DFT results

| formula | space group | system | method | remark | result |
|---|---|---|---|---|---|
| scheelite-type SrCrO4 | - | chromium monovacancy | HSE | - | (+/0) donor level above the valence band 2.92 eV; donor ionization energy (+/0) 0.93 eV; acceptor ionization energy (0/-) 3.68 eV; (0/-) acceptor level below the conduction band 0.17 eV |
| Ce3Al2I2 | C2/m | (001) slab, top layer I, then I and Ce | r²SCAN+rVV10 | - | specific surface energy 0.33 J/m2 |
| LaMnCoSi2 | I-4m2 | (103) surface, ending in Mn over Si and, on the other side, ending in Co over Si | r²SCAN | - | average surface formation energy 1.32 J/m2; directionally averaged mean tensile surface stress f 0.3 N/m |
| Cu7Ag | Fm-3m | (110) surface, ending in Cu3Ag over 4 Cu | r²SCAN | - | WF 4.37 eV |
| Ti3TaO8 | P2 | - | r²SCAN | - | computed Eg^dir 0.38 eV; computed energy gap including spin-orbit interaction 0.24 eV |
| M-type LuTaO4 | C2/c | zirconium on the lutetium site, in the growth that favours it most | r²SCAN with HSE06 band edges | - | formation energy (charge +1, Fermi level at VBM) -4.03 eV; formation energy (charge 0, Fermi level at VBM) 0.69 eV; formation energy (charge -1, Fermi level at VBM) 6.20 eV |
| K2V3O8 | P4bm | (100) slab, top layer O, then K | r²SCAN+U | - | out-of-plane displacement of outer oxygen atoms (positive away from the slab centre) -0.19 Å |
| Cu(C4H4N2)(SCN) | P2_1 | - | r²SCAN+rVV10 | - | energy cost of exfoliation per unit area (ΔE_exf) 29.1 meV/Å²; E_exf 40 meV atom⁻¹; IE (monolayer) 3.11 eV; electron affinity (EA) of a single layer 2.12 eV |
| ThPt2Ge2 | P4/nmm | (112) surface, ending in PtGe over Th2Pt2Ge2 | r²SCAN | - | specific surface energy 1.15 J/m2 |
| Mg4IrPdSi2 | P-6m2 | (10-11) slab, top layer MgSi, then Pd | r²SCAN | - | WF 3.80 eV |
| thortveitite-type Sc2Ge2O7 | C2/m | interstitial H | HSE | The perfect crystal gains by a distortion that a defect or a carrier set off in another calculation, so it is probably unstable at 0 K, and these numbers are for the undistorted form | (+/-) transition level above the valence band 4.47 eV; (+/-) transition level below the conduction band 1.87 eV |
| Zn2SeS | R3m | neutral Zn vacancy, site 3a at 0 0 0, Zn-rich | r²SCAN | - | energy of formation 3.79 eV |
| InAsS | P2_1/m | (10-1) slab, top layer S, then As | r²SCAN+rVV10 | - | out-of-plane displacement of outer sulfur atoms (positive away from the slab centre) 0.04 Å |
| beta-CdP2 | P4_32_12 | nitrogen on the phosphorus site, site 8b at 0.02 0.02 0.63, in the growth that favours it most | r²SCAN with HSE06 band edges | - | formation energy (charge +1, Fermi level at VBM) 1.69 eV; formation energy (charge 0, Fermi level at VBM) 1.80 eV; formation energy (charge -1, Fermi level at VBM) 4.05 eV; formation energy (charge -2, Fermi level at VBM) 6.16 eV |
| CdZn4O5 | I-4m2 | lithium on the zinc site, site 4e at 0 0 0.2, in the growth that favours it most | r²SCAN with HSE06 band edges | further charges may be stable | formation energy (charge +1, Fermi level at VBM) 1.94 eV; formation energy (charge 0, Fermi level at VBM) 1.72 eV; formation energy (charge -1, Fermi level at VBM) 2.04 eV |
| Rh2O3(II)-type Ga2O3 | - | oxygen monovacancy, site 4c at 0 0.95 0.25, in the growth that favours it most | r²SCAN with HSE06 band edges | - | defect formation energy at mid-gap -0.88 eV |